Calculations on hexagonal Sr2Ni12Ge7 (P-6, hexagonal) with r2SCAN yield a density of states at the Fermi level of 0.63 per eV per atom.

Calculations on orthorhombic CaLaIrCu (Amm2, orthorhombic) with r2SCAN yield a density of states at the Fermi level of 0.52 per eV per atom.

Calculations on cubic Y12Rh6In (Im-3, cubic) with r2SCAN yield a density of states at the Fermi level of 0.67 per eV per atom.

Calculations on Sc5Mg2Ni2Cu (P4/mbm) with r2SCAN yield a density of states at the Fermi level of 0.63 per eV per atom.

With r²SCAN+rVV10, we obtain for orthorhombic La7C2Bi3 (Cmmm, orthorhombic) a density of states at the Fermi level of 0.60 per eV per atom.

With r2SCAN, we obtain for orthorhombic Mn3Rh (Immm, orthorhombic) a density of states at the Fermi level of 0.54 per eV per atom.

Calculations on cubic TaFeIrAl (F-43m, cubic) with r2SCAN yield a density of states at the Fermi level of 0.28 per eV per atom.

With r²SCAN+rVV10, we obtain for monoclinic KLuAgTe3 (P21/m, monoclinic) a density of states at the Fermi level of 0.35 per eV per atom.

Calculations on Ti2Co2CuAl5 (P4/mbm) with r2SCAN yield a density of states at the Fermi level of 0.35 per eV per atom.

With r2SCAN, we obtain for orthorhombic V3PtC (Imma, orthorhombic) a density of states at the Fermi level of 0.35 per eV per atom.

With r2SCAN, we obtain for tetragonal MgAg5Sb (P4/mmm, tetragonal) a density of states at the Fermi level of 0.38 per eV per atom.

With r2SCAN, we obtain for hexagonal V4InSnC2 (P-6m2, hexagonal) a density of states at the Fermi level of 0.67 per eV per atom.